Simulation summary

Calculations on Fe1 Mn2 O6 W1(0 0 1) [P1, No. 1] (terminated by Fe over 3 O and, on the other side, terminated by Mn over 3 O) with r²SCAN+U yield an average surface energy of 0.67 J/m^2, an unoccupied surface-state position below the conduction band edge of 0.16 eV and an azimuthally averaged mean surface stress (tensile > 0) of -1.7 N/m.

Calculations on the (101) surface of NdCu4Al8 [I4/mmm] (ending in half a plane of Al over Al and Cu2Al2 and, on the other side, ending in half a plane of Al over NdCu2Al2) with r2SCAN yield an average surface energy of 1.27 J/m^2 and an azimuthally averaged mean surface stress (tensile > 0) of 1.7 N/m.

With r2SCAN, we obtain for Ag1 Cu7(1 1 1) [Fm-3m, No. 225] (terminated by 4 Cu over Cu<sub>3</sub>Ag and, on the other side, terminated by Cu<sub>3</sub>Ag over 4 Cu) an average surface energy of 1.39 J/m^2 and an azimuthally averaged mean surface stress (tensile > 0) of 1.6 N/m.

With r2SCAN, we obtain for Nb1 O6 Sr2 Y1(0 0 1) [P2<sub>1</sub>/c, No. 14] (terminated by O over 2 Sr and, on the other side, terminated by 2 O over YNb) an average surface energy of 1.14 J/m^2, a filled surface-state position with respect to the VB maximum of 0.76 eV and an azimuthally averaged mean surface stress (tensile > 0) of 0.9 N/m.

Calculations on the (112) surface of Zr3GeO8 [I-42m] (ending in 2 O over O and, on the other side, ending in O over O and 2 O) with r2SCAN yield an average surface energy of 1.44 J/m^2, a filled surface-state position with respect to the VB maximum of 0.96 eV, an unoccupied surface-state position below the conduction band edge of 0.19 eV and an azimuthally averaged mean surface stress (tensile > 0) of 2.8 N/m.

With r2SCAN, we obtain for Cu2 In1 Mn1(1 1 1) [Fm-3m, No. 225] (terminated by Mn over Cu and, on the other side, terminated by Cu over In) an average surface energy of 1.47 J/m^2 and an azimuthally averaged mean surface stress (tensile > 0) of 0.4 N/m.

With r2SCAN, we obtain for Cd1 Pt2 Sr2(1 0 1) [Immm, No. 71] (terminated by Cd over Sr and, on the other side, terminated by Sr over 2 Pt) an average surface energy of 0.83 J/m^2 and an azimuthally averaged mean surface stress (tensile > 0) of 1.3 N/m.

With r2SCAN, we obtain for Mg3 Mn1 Ni2(1 0 0) [Fd-3m, No. 227] (terminated by 2 Mn over 2 Ni and, on the other side, terminated by 2 Ni over Mg) an average surface energy of 1.42 J/m^2 and an azimuthally averaged mean surface stress (tensile > 0) of 0.5 N/m.

With r2SCAN, we obtain for the (101) surface of Cu2CdO4 [I41/a] (ending in half a plane of O over O and Cd and, on the other side, ending in half a plane of O over O and O) an average surface energy of 1.61 J/m^2 and an azimuthally averaged mean surface stress (tensile > 0) of 0.3 N/m.

With r2SCAN, we obtain for alpha′H-Ca<sub>2</sub>SiO<sub>4</sub>(0 1 0) [Pnma, No. 62] (terminated by a half-occupied layer of Ca over O) an average surface energy of 0.95 J/m^2, a filled surface-state position with respect to the VB maximum of 0.12 eV, an unoccupied surface-state position below the conduction band edge of 1.02 eV and an azimuthally averaged mean surface stress (tensile > 0) of 1.0 N/m.

Calculations on Ba3 Li1 O9 Ru2(1 1 0) [Cmcm, No. 63] (terminated by Li<sub>0.5</sub>Ba (out of Li<sub>2</sub>Ba<sub>2</sub>) over O and, on the other side, terminated by Li<sub>1.5</sub>Ba (out of Li<sub>2</sub>Ba<sub>2</sub>) over O) with r2SCAN yield an average surface energy of 0.67 J/m^2 and an azimuthally averaged mean surface stress (tensile > 0) of 0.4 N/m.

Calculations on Au5 Sr1(10-10) [P6/mmm, No. 191] (terminated by Au over 2 Au and, on the other side, terminated by SrAu over Au) with r2SCAN yield an average surface energy of 0.88 J/m^2 and an azimuthally averaged mean surface stress (tensile > 0) of 1.4 N/m.

Calculations on Bi1 Ge4 Te5(0 0 1) [Immm, No. 71] (terminated by Ge over Te, Te, Ge and Ge and, on the other side, terminated by BiTe over Ge) with r²SCAN+rVV10 yield an average surface energy of 0.40 J/m^2 and an azimuthally averaged mean surface stress (tensile > 0) of 0.9 N/m.

Calculations on half-Heusler TiRhSb(1 0 0) (terminated by Rh over TiSb and, on the other side, terminated by TiSb over Rh) with r2SCAN yield an average surface energy of 1.95 J/m^2 and an azimuthally averaged mean surface stress (tensile > 0) of 2.0 N/m.

Calculations on Ag1 Bi1 Ca1(0001) [P6<sub>3</sub>mc, No. 186] (terminated by Ag over Bi and, on the other side, terminated by Ca over Bi) with r²SCAN+rVV10 yield an average surface energy of 0.99 J/m^2 and an azimuthally averaged mean surface stress (tensile > 0) of -0.1 N/m.

With r2SCAN, we obtain for the (0001) surface of Ba5Al5Sn [P-6m2] (ending in BaSn over Ba and, on the other side, ending in Ba over BaAl) an average surface energy of 0.50 J/m^2 and an azimuthally averaged mean surface stress (tensile > 0) of 0.4 N/m.